At the VASP (PBE, rigid bands) level, H|Ge2|Br at +0.18% strain with 20.4×10¹² electrons per cm² shows an electric-field-induced change in Eg of -64 meV, a VG of 2.72 V and a capacitance-equivalent thickness (CET) of 1.88 nm.
According to RPBE, a monoclinic Ir₂Rh₂Os(2 1 -1) slab [C2/m] has a nitrogen adsorption energy calculated with the RPBE functional of -0.48 eV, an oxygen adsorption energy calculated with the RPBE functional of 0.37 eV and a difference in energy of adsorption (N minus O) at the GGA-RPBE level of -0.85 eV.